{"compound": "bare Ru(0001)", "system": "reaction [C2H3O2]* + Ru(cymene)(chd) → [C2H3O2]Ru(cymene)* + chd (Ru(cymene)(chd) = (1,3-cyclohexadiene)(p-cymene)ruthenium) at a full inhibitor layer of acetic acid (bound by AcOH → C2H3O2* + ½ H2; 7.6 per nm²), less one molecule per cell,, 1.57 nm² cell, gas at 10 Pa", "method": "transition-state theory on rev-vdW-DF2//r²SCAN+rVV10", "remark": "not checked against measurements; a spectator ligand has slipped on or left its metal; an unconfirmed saddle; with estimated vibrations", "log10 of the net turnover frequency in s⁻¹ at 150 °C, neglecting competing reactions": -29.2, "log10 of the net turnover frequency in s⁻¹ at 250 °C, neglecting competing reactions": -23.8, "log10 of the net turnover frequency in s⁻¹ at 350 °C, neglecting competing reactions": -20.3}
{"compound": "amorphous SiO2 with 4.1 OH per nm²", "system": "reaction O-[C3H9Si]* + AlHMe2 → O-AlHMe* + [C3H9Si]Me (AlHMe2 = hydridodimethylaluminium) at a full inhibitor layer of (dimethylamino)trimethylsilane (bound by SiMe3(NMe2) + H* → SiC3H9* + C2H7N; 2.8 per nm²), less one molecule per cell,, 1.45 nm² cell, gas at 10 Pa", "method": "transition-state theory on optB88-vdW//r²SCAN+rVV10", "remark": "not checked against measurements; one patch of a glass that a learned potential made; the slab has a lower form; with estimated vibrations", "log10 of the net turnover frequency in s⁻¹ at 150 °C, neglecting competing reactions": -10.2, "log10 of the net turnover frequency in s⁻¹ at 250 °C, neglecting competing reactions": -8.5, "log10 of the net turnover frequency in s⁻¹ at 350 °C, neglecting competing reactions": -7.4}
{"compound": "a-HfO₂ with a surface OH coverage of 6.7 per nm²", "system": "reaction [C6H4N3]* + Hf(NMe2)4 → NMe2* + [C6H4N3]Hf(NMe2)3* (Hf(NMe2)4 = tetrakis(dimethylamido)hafnium) at a full inhibitor layer of benzotriazole (bound by benzotriazole + OH* → C6H4N3* + H2O; 4.2 per nm²), 1.19 nm² cell, gas at 10 Pa", "method": "transition-state theory on r²SCAN+rVV10", "remark": "not checked against measurements; a product has no bond to the surface, and might desorb; from a constrained structure, not a true saddle; one patch of a glass that a learned potential made; with estimated vibrations", "log10 of the net turnover frequency in s⁻¹ at 150 °C, neglecting competing reactions": -28.4, "log10 of the net turnover frequency in s⁻¹ at 250 °C, neglecting competing reactions": -24.5, "log10 of the net turnover frequency in s⁻¹ at 350 °C, neglecting competing reactions": -21.8}
{"compound": "TiN(100) (clean surface)", "system": "reaction GaCl3 → GaCl2* + Cl* at a full inhibitor layer of aniline (bound by aniline → C6H6N* + ½ H2; 4.5 per nm²), 1.78 nm² cell, gas at 10 Pa", "method": "transition-state theory on optB88-vdW//r²SCAN+rVV10", "remark": "not checked against measurements; from a constrained structure, not a true saddle; its electronic state is in doubt; other bonds change too; the product can fall back, so it assumes a further step that takes 1 s; the top may be a constrained point on the way into the layer; with estimated vibrations", "log10 of the net turnover frequency in s⁻¹ at 150 °C, neglecting competing reactions": -9.1, "log10 of the net turnover frequency in s⁻¹ at 250 °C, neglecting competing reactions": -9.7, "log10 of the net turnover frequency in s⁻¹ at 350 °C, neglecting competing reactions": -10.1}
{"compound": "W (110), bare", "system": "reaction SiH3(NiPr2) → SiH3* + NiPr2* (SiH3(NiPr2) = (diisopropylamino)silane) at a full inhibitor layer of aniline (bound by aniline → C6H6N* + ½ H2; 2.7 per nm²), 1.48 nm² cell, gas at 10 Pa", "method": "transition-state theory on r²SCAN+rVV10", "remark": "not checked against measurements; from a constrained structure, not a true saddle; other bonds change too; the inhibitors move aside, over an unknown barrier; the product can fall back, so it assumes a further step that takes 1 s; with estimated vibrations", "log10 of the net turnover frequency in s⁻¹ at 150 °C, neglecting competing reactions": -29.0, "log10 of the net turnover frequency in s⁻¹ at 250 °C, neglecting competing reactions": -23.4, "log10 of the net turnover frequency in s⁻¹ at 350 °C, neglecting competing reactions": -20.0}
{"compound": "Rh (111), bare", "system": "reaction Ru(EtCp)2 → C14H17Ru* + H* (by C-H scission; Ru(EtCp)2 = bis(ethylcyclopentadienyl)ruthenium) at a full inhibitor layer of aniline (bound by aniline → C6H6N* + ½ H2; 3.0 per nm²), 0.99 nm² cell, gas at 10 Pa", "method": "transition-state theory on r²SCAN+rVV10", "remark": "not checked against measurements; assumes that the H is carried off; crowded by its periodic images; r2SCAN+rVV10's magnetism here may be an artefact; with estimated vibrations", "log10 of the net turnover frequency in s⁻¹ at 150 °C, neglecting competing reactions": -8.9, "log10 of the net turnover frequency in s⁻¹ at 250 °C, neglecting competing reactions": -7.4, "log10 of the net turnover frequency in s⁻¹ at 350 °C, neglecting competing reactions": -6.4}
{"compound": "bare CoSi2(111), ending in a Si-Co-Si trilayer", "system": "reaction C5H14NSi* → CH3* + C4H11NSi* at a full inhibitor layer of (dimethylamino)trimethylsilane (bound by SiMe3(NMe2) → SiC5H14N* + H*; 2.7 per nm²), 1.10 nm² cell", "method": "transition-state theory on optB88-vdW//r²SCAN+rVV10", "remark": "r2SCAN+rVV10 missed its lab check on layers' densities and losses; faster ways of decomposing weren't searched; the products may lie far above their lowest places; with estimated vibrations", "log10 of the net turnover frequency in s⁻¹ at 150 °C, neglecting competing reactions": -18.0, "log10 of the net turnover frequency in s⁻¹ at 250 °C, neglecting competing reactions": -12.1, "log10 of the net turnover frequency in s⁻¹ at 350 °C, neglecting competing reactions": -8.1, "log10 of the net turnover frequency in s⁻¹ at 450 °C, neglecting competing reactions": -5.2}
{"compound": "Mo (110), bare", "system": "reaction MoF6 → MoF5* + F* at a full inhibitor layer of butanal (bound by butanal → C4H7O* + ½ H2; 5.9 per nm²), less one molecule per cell,, 1.54 nm² cell, gas at 10 Pa", "method": "transition-state theory on optB88-vdW//r²SCAN+rVV10", "remark": "not checked against measurements; from a constrained structure, not a true saddle; other bonds change too; the adsorbed precursor is ionized, so this holds only at about one per cell; the inhibitors move aside, over an unknown barrier; the product can fall back, so it assumes a further step that takes 1 s; the top may be a constrained point on the way into the layer; with estimated vibrations", "log10 of the net turnover frequency in s⁻¹ at 250 °C, neglecting competing reactions": 2.8, "log10 of the net turnover frequency in s⁻¹ at 400 °C, neglecting competing reactions": 1.6, "log10 of the net turnover frequency in s⁻¹ at 550 °C, neglecting competing reactions": -0.7}